Task: estimate the DFT-r2SCAN result for hexagonal MoV₃N₅ in P6₃mc.
Answer: magnetization M 0.00 μ_B/atom

Q: What does r2SCAN+rVV10 give for trigonal TcSnBi₁₄As₈S₁₂ in P3m1?
A: The magnetization M is 0.00 μ_B/atom.

Q: What does DFT-r2SCAN give for triclinic Hg₂Be₈Po₇Te₃ in P1?
A: The magnetization M is 0.00 μ_B/atom.

Task: estimate the DFT-r2SCAN result for Sc5RhPd3Cu in P4/nmm (remark: the magnetic order is undecided).
Answer: magnetization M 0.08 μ_B/atom

Q: What does r2SCAN+rVV10 give for orthorhombic dilithium telluride (Li₂Te) in Pnma?
A: The magnetization M is 0.00 μ_B/atom.

Task: estimate the DFT-r2SCAN result for monoclinic scandium orthovanadate (ScVO₄) in C2/m.
Answer: magnetization M 0.00 μ_B/atom

Q: What does DFT-r2SCAN give for BaZnO2 in Pnma?
A: The magnetization M is 0.00 μ_B/atom.

Q: What does r2SCAN+rVV10 give for monoclinic HfMgNa₂Te₄ in P2/m?
A: The magnetization M is 0.00 μ_B/atom.